DFT results

r2SCAN run on Ca2PtPd3Al4 [P-4m2, tetragonal], V_Al[0] (site 3 of 3), 30-atom simulation cell finished: average outward relaxation of the first-neighbor shell around the defect = -0.224 Å, greatest distance moved by any host atom = 0.428 Å
r2SCAN run on Ba2ScPd4Sn3 [P-4m2, tetragonal], Sc_Sn[0] (5-fold site), 30-atom simulation cell finished: average outward relaxation of the first-neighbor shell around the defect = 0.079 Å, greatest distance moved by any host atom = 0.224 Å
r2SCAN run on CsLiMgS2 [I-4m2], neutral Li vacancy, 25-atom cell finished: average outward relaxation of the first-neighbor shell around the defect = 0.086 Å, greatest distance moved by any host atom = 0.086 Å
r2SCAN+D3(BJ) run on Hf4TiSe10 [P-3m1], neutral Se vacancy (site 1 of 5), 45-atom cell finished: average outward relaxation of the first-neighbor shell around the defect = 0.305 Å, greatest distance moved by any host atom = 0.327 Å
r2SCAN run on Hg3SSeTe [Imm2], neutral Se-on-Te antisite, 30-atom cell finished: average outward relaxation of the first-neighbor shell around the defect = -0.120 Å, greatest distance moved by any host atom = 0.133 Å
r2SCAN run on Ca2Ir3AuGe4 [P-4m2, tetragonal], V_Au[0], 40-atom simulation cell finished: average outward relaxation of the first-neighbor shell around the defect = -0.274 Å, greatest distance moved by any host atom = 0.281 Å
r2SCAN run on CaPt3Al2 [P6/mmm, hexagonal], V_Al[0], 36-atom simulation cell finished: average outward relaxation of the first-neighbor shell around the defect = -0.041 Å, greatest distance moved by any host atom = 0.194 Å
r2SCAN run on ZrTiSi [P31m, trigonal], V_Zr[0], 27-atom simulation cell finished: average outward relaxation of the first-neighbor shell around the defect = -0.011 Å, greatest distance moved by any host atom = 0.117 Å
r2SCAN run on Rb2CaCl2I2 [I4/mmm, tetragonal], V_Cl[0], 35-atom simulation cell finished: average outward relaxation of the first-neighbor shell around the defect = -0.179 Å, greatest distance moved by any host atom = 0.179 Å
r2SCAN run on Ag2In2GeSe6 [Cc], neutral Ge vacancy, 44-atom cell finished: average outward relaxation of the first-neighbor shell around the defect = -0.389 Å, greatest distance moved by any host atom = 1.546 Å
r2SCAN run on Ca2Rh3Zn [R-3m], neutral Rh-on-Zn antisite, 24-atom cell finished: average outward relaxation of the first-neighbor shell around the defect = 0.004 Å, greatest distance moved by any host atom = 0.032 Å
r2SCAN run on Pd3Ni3Ag2Sn4 [P2/m], neutral Sn vacancy (site 2 of 2), 24-atom cell finished: average outward relaxation of the first-neighbor shell around the defect = 0.048 Å, greatest distance moved by any host atom = 0.575 Å
PBEsol run on BeCd3Zn2Te6 [P1, triclinic], Cd_Te[0] (site 4 of 6), 24-atom simulation cell finished: average outward relaxation of the first-neighbor shell around the defect = -0.034 Å, greatest distance moved by any host atom = 0.354 Å
PBEsol run on Lu4B3C4 [P2/m, monoclinic], V_Lu[0] (5-fold site), 44-atom simulation cell finished: average outward relaxation of the first-neighbor shell around the defect = 0.123 Å, greatest distance moved by any host atom = 0.156 Å
PBEsol run on Au4GeBi2 [P21/m, monoclinic], V_Bi[0] (next to 6 Au and 1 Ge), 28-atom simulation cell finished: average outward relaxation of the first-neighbor shell around the defect = -0.037 Å, greatest distance moved by any host atom = 0.309 Å
PBEsol run on FeIr2Rh [Pmm2, orthorhombic], V_Ir[0] (next to 4 Fe, 6 Ir and 2 Rh), 32-atom simulation cell (remark: not the ground state) finished: average outward relaxation of the first-neighbor shell around the defect = -0.035 Å, greatest distance moved by any host atom = 0.048 Å
r2SCAN run on In4GaPSb4 [Cm, monoclinic], In_Sb[0] (site 1 of 4), 30-atom simulation cell finished: average outward relaxation of the first-neighbor shell around the defect = -0.031 Å, greatest distance moved by any host atom = 0.104 Å
r2SCAN run on Pd4GeSe8 [I-4m2, tetragonal], Ge_Se[0] (3-fold site), 26-atom simulation cell finished: average outward relaxation of the first-neighbor shell around the defect = 0.007 Å, greatest distance moved by any host atom = 0.348 Å
r2SCAN run on YTi2Fe9 [R-3m, rhombohedral], V_Fe[0] (6-fold site), 36-atom simulation cell (remark: doubtful) finished: average outward relaxation of the first-neighbor shell around the defect = -0.129 Å, greatest distance moved by any host atom = 0.159 Å
r2SCAN run on ZrNi4P2 [P42/mnm, tetragonal], V_Ni[0], 28-atom simulation cell finished: average outward relaxation of the first-neighbor shell around the defect = -0.031 Å, greatest distance moved by any host atom = 0.107 Å
HSE06 run on Sr2CaWN4 [Pmn21, orthorhombic], Ca_W[0], 32-atom simulation cell finished: average outward relaxation of the first-neighbor shell around the defect = 0.376 Å, greatest distance moved by any host atom = 0.506 Å
r2SCAN run on Rh2In5 [C2/m, monoclinic], V_In[0] (14-fold site), 28-atom simulation cell finished: average outward relaxation of the first-neighbor shell around the defect = -0.041 Å, greatest distance moved by any host atom = 0.371 Å
r2SCAN run on Ge2Si3 [I-4m2], neutral Ge vacancy (next to 2 Ge and 2 Si), 50-atom cell finished: average outward relaxation of the first-neighbor shell around the defect = -0.304 Å, greatest distance moved by any host atom = 0.442 Å
r2SCAN run on MnZnCr4S8 [F-43m, cubic], Zn_Cr[0], 28-atom simulation cell finished: average outward relaxation of the first-neighbor shell around the defect = 0.069 Å, greatest distance moved by any host atom = 0.086 Å